DFT-r2SCAN gives Pb₂ZrNbO₆ in P4mm, No. 99 (+2.4% biaxial strain in the (001) plane) (remark: doubtful: the average over energy may be far from the value at the Fermi level itself, and can even change the other way) an electronic DOS in a window of about ±0.2 eV centered on the Fermi energy of 0.282 states/eV per atom.
DFT-PBEsol gives ZrVN2 in Pmm2 (on the lattice of NbVN2) an electronic DOS in a window of about ±0.2 eV centered on the Fermi energy of 0.665 states/eV per atom and an average Fermi velocity of 2.474 10⁵ m/s.
DFT-r2SCAN predicts that SnIn2SiO6 in I4/m has an electronic DOS in a window of about ±0.2 eV centered on the Fermi energy of 0.282 states/eV per atom.
DFT-PBE predicts that RePt₉ in P6̄m2, No. 187 has an electronic DOS in a window of about ±0.2 eV centered on the Fermi energy of 1.459 states/eV per atom.
DFT (LDA) predicts that VSnSe₄ in P2/m, No. 10 (+3.6% uniaxial strain along [001], other dimensions held) has an electronic DOS in a window of about ±0.2 eV centered on the Fermi energy of 0.600 states/eV per atom, a spin polarisation in the vicinity of the Fermi level of 15.82 % and a largest local magnetic moment (spin contribution) of 0.598 μB.
DFT-PBE predicts that CoZnOTe in R3m, No. 160 (-0.5% biaxial strain in the (0001) plane) has an electronic DOS in a window of about ±0.2 eV centered on the Fermi energy of 0.532 states/eV per atom, an average Fermi velocity of 2.241 10⁵ m/s, an energy difference ΔE with respect to the unstrained lattice of 0.432 meV/atom and an average in-plane stress (tensile positive) of -0.766 GPa.
WC predicts that NiAl (nickel monoaluminide) in P2₁3, No. 198 (on the lattice of PtAl) has an electronic DOS in a window of about ±0.2 eV centered on the Fermi energy of 0.375 states/eV per atom.
DFT (LDA) gives RuSe₂ (ruthenium diselenide) in P3̄m1, No. 164 an electronic DOS in a window of about ±0.2 eV centered on the Fermi energy of 1.165 states/eV per atom, an average Fermi velocity of 3.053 10⁵ m/s and a total energy with respect to the pyrite-type structure of 329.2 meV/atom.
PBE+D3(BJ) predicts that FeNbS4 in P-6m2 has an electronic DOS in a window of about ±0.2 eV centered on the Fermi energy of 0.669 states/eV per atom, a spin polarisation in the vicinity of the Fermi level of -15.54 % and a largest local magnetic moment (spin contribution) of 1.505 μB.
DFT-PBE gives InGaNSb in R3m (+1% biaxial strain in the (0001) plane) an electronic DOS in a window of about ±0.2 eV centered on the Fermi energy of 0.191 states/eV per atom and an average in-plane stress (tensile positive) of 1.206 GPa.
DFT-PBE predicts that HfTaNb₂C₄ in P6̄m2, No. 187 has an electronic DOS in a window of about ±0.2 eV centered on the Fermi energy of 0.311 states/eV per atom.
DFT-PBE predicts that SbAl in I4₁/amd, No. 141 (on the lattice of TiAl) has an electronic DOS in a window of about ±0.2 eV centered on the Fermi energy of 0.415 states/eV per atom, an average Fermi velocity of 12.37 10⁵ m/s, an intraband plasma frequency ω_p (isotropic average) of 11.85 eV, a ħω_p,ab of 10.94 eV, an unscreened plasma frequency along c of 13.49 eV and a (ρλ)_avg over directions of 5.321 10⁻¹⁶ Ω m².
PBE+D3(BJ) predicts that SbGaSe₂Te in Pm, No. 6 (+1.5% uniaxial strain along [100]) has an electronic DOS in a window of about ±0.2 eV centered on the Fermi energy of 0.305 states/eV per atom, an energy difference ΔE with respect to the unstrained lattice of 0.927 meV/atom and a uniaxial stress σ (positive in tension) of 0.703 GPa.
DFT (LDA) predicts that AuO₄I in I4̄2m, No. 121 (remark: doubtful: it relaxed to a cell whose proportions differ from the given one's by over 8%) has an electronic DOS in a window of about ±0.2 eV centered on the Fermi energy of 0.238 states/eV per atom.
AM05+U gives TiBiSc₂O₆ in R32, No. 155 (remark: doubtful) an electronic DOS in a window of about ±0.2 eV centered on the Fermi energy of 0.233 states/eV per atom and a spin polarisation in the vicinity of the Fermi level of 23.00 %.
DFT (LDA) gives CdSiAs₂ (cadmium silicon arsenide) in P3m1, No. 156 (at 1 GPa) an electronic DOS in a window of about ±0.2 eV centered on the Fermi energy of 0.370 states/eV per atom and an average Fermi velocity of 4.155 10⁵ m/s.
DFT-PBE gives TaTiN₂ in P6̄m2, No. 187 an electronic DOS in a window of about ±0.2 eV centered on the Fermi energy of 0.674 states/eV per atom and an average Fermi velocity of 2.466 10⁵ m/s.
DFT-PBEsol gives Bi₂LuAlO₆ in P4/mmm, No. 123 (on the lattice of Bi2ScAlO6) an electronic DOS in a window of about ±0.2 eV centered on the Fermi energy of 0.147 states/eV per atom.
DFT-r2SCAN gives Eu3STe2 in P-3m1 (remark: doubtful) an electronic DOS in a window of about ±0.2 eV centered on the Fermi energy of 0.333 states/eV per atom and a spin polarisation in the vicinity of the Fermi level of 95.21 %.
rVV10 predicts that ordered PtGe₀.₅Si₀.₅ in Pmc2₁, No. 26 (+1.6% uniaxial strain along [100]) has an electronic DOS in a window of about ±0.2 eV centered on the Fermi energy of 0.238 states/eV per atom.
GFN1-xTB (tight binding) predicts that GeSi4C4Sn in P3m1 (at 2 GPa) has an electronic DOS in a window of about ±0.2 eV centered on the Fermi energy of 0.327 states/eV per atom.
DFT (LDA) gives infinite-layer CaCuO₂ (+3.6% biaxial strain in the (001) plane) an electronic DOS in a window of about ±0.2 eV centered on the Fermi energy of 0.204 states/eV per atom, an average Fermi velocity of 5.956 10⁵ m/s, an energy difference ΔE with respect to the unstrained lattice of 41.47 meV/atom and an average in-plane stress (tensile positive) of 16.05 GPa.
DFT-r2SCAN gives Nb2Mo3Co3 in Amm2 an electronic DOS in a window of about ±0.2 eV centered on the Fermi energy of 1.169 states/eV per atom.
DFT-PBEsol gives In₂O (indium suboxide) in Pn3̄m, No. 224 an electronic DOS in a window of about ±0.2 eV centered on the Fermi energy of 0.522 states/eV per atom.
revTPSS gives NbCo₂ in Fd3̄m, No. 227 an electronic DOS in a window of about ±0.2 eV centered on the Fermi energy of 1.559 states/eV per atom.
LAK predicts that ZrNb2MoN4 in Cm (+2% biaxial strain in the (100) plane) has an electronic DOS in a window of about ±0.2 eV centered on the Fermi energy of 0.221 states/eV per atom.
WC predicts that Rb₂KVF₆ in Fm3̄m, No. 225 (-2.4% uniaxial strain along [111]) has an electronic DOS in a window of about ±0.2 eV centered on the Fermi energy of 0.753 states/eV per atom, a spin polarisation in the vicinity of the Fermi level of 100 % and a largest local magnetic moment (spin contribution) of 1.492 μB.
DFT-PBE gives MoRuN₂ in P3m1, No. 156 (at 5 GPa) an electronic DOS in a window of about ±0.2 eV centered on the Fermi energy of 0.622 states/eV per atom.
DFT-PBEsol predicts that Pb₃GeSi₆ in R3m, No. 160 (remark: doubtful) has an electronic DOS in a window of about ±0.2 eV centered on the Fermi energy of 0.142 states/eV per atom.
AM05 gives Ta₂NbCrV₂C₄ in Pm, No. 6 an electronic DOS in a window of about ±0.2 eV centered on the Fermi energy of 0.570 states/eV per atom and a largest local magnetic moment (spin contribution) of 0.000 μB.
RPBE gives NiB (nickel monoboride) in P6₃/mmc, No. 194 an electronic DOS in a window of about ±0.2 eV centered on the Fermi energy of 0.565 states/eV per atom and an average Fermi velocity of 3.737 10⁵ m/s.
DFT-PBEsol predicts that Fe4Co3Ni in Cmmm (-0.5% biaxial strain in the (001) plane) has an electronic DOS in a window of about ±0.2 eV centered on the Fermi energy of 1.010 states/eV per atom, a spin polarisation in the vicinity of the Fermi level of -70.66 % and a largest local magnetic moment (spin contribution) of 2.668 μB.